| crystal | space group | system | method | remark | maximum zone-center phonon frequency (no LO-TO splitting) [cm⁻¹] |
|---|---|---|---|---|---|
| spinel zinc silicate | - | - | PBEsol+U+SOC | without LO-TO splitting | 807 |
| WN2 (tungsten dinitride) | Fd-3m, #227 | - | PBEsol | without LO-TO splitting | 1234 |
| ordered In0.25Ga0.75P0.75Sb0.25 | R3m, #160 | +1% biaxial strain in the (0001) plane | GAM | without LO-TO splitting | 346 |
| CsLiHgS2 | I-4m2, #119 | - | PBEsol | without LO-TO splitting | 304 |
| LiTiRhPb | F-43m, #216 | at 2.5 GPa | r2SCAN | without LO-TO splitting | 390 |
| ordered Sr0.25Ca0.75Te0.5S0.5 | Cmmm, #65 | +0.75% biaxial strain in the (001) plane | PBEsol | without LO-TO splitting | 260 |
| Cd2PbZnSTe3 | Amm2 | on the lattice of Cd2HgZnSTe3 | r2SCAN | without LO-TO splitting | 250 |
| CuAuIn | Imma, #74 | - | r2SCAN | without LO-TO splitting | 220 |